First-principles data

| compound | symmetry | system | theory | remark | result |
|---|---|---|---|---|---|
| TiPtSe4 | C2/m | - | PBE+D3(BJ) | doubtful | density of states within about 0.2 eV of the Fermi energy 0.293 states/eV per atom |
| BaNiCr3O8 | R-3m | - | r2SCAN | - | net magnetization 0.61 μB/atom |
| Ni3Cd3AlAs | Pmm2 | pressure: 7.5 GPa | LDA | - | density of states within about 0.2 eV of the Fermi energy 0.348 states/eV per atom |
| CoSe | - | sheet | LDA | - | net magnetization 0.16 μB/atom |
| VPtS2Se2 | P-3m1 | - | vdW-DF-cx | - | net magnetization 0.19 μB/atom |
| Al4C2Ge | R3m | pressure: 2 GPa | LDA | - | volume per atom 13.5 Å³/atom |
| BiSbSeTe2 | - | two-dimensional crystal | HSE06 | - | IP 5.54 eV |
| ordered SnSSe0.5Te0.5 | P3m1 | (0001) in-plane biaxial strain of +2% | PBE | - | density of states within about 0.2 eV of the Fermi energy 0.225 states/eV per atom |
| ThB12 | Fm-3m | (111) in-plane biaxial strain of -1.2% | LDA | - | density of states within about 0.4 eV of the Fermi energy 0.127 states/eV per atom; strain energy Es 4.823 meV atom⁻¹; average in-plane stress (tensile positive) -8.073 GPa |
| NbW3Se8 | P-6m2 | +2% biaxial strain in the (0001) plane | rVV10 | - | density of states within about 0.4 eV of the Fermi energy 0.244 states/eV per atom; strain energy Es 10.35 meV atom⁻¹; average in-plane stress (tensile positive) 3.687 GPa |
| Na2Nb2O3Te3 | R3m | - | PW91 | doubtful | density of states within about 0.2 eV of the Fermi energy 0.369 states/eV per atom |
| Nb2CN | Pm | - | PBEsol | - | volume per atom 10.8 Å³/atom |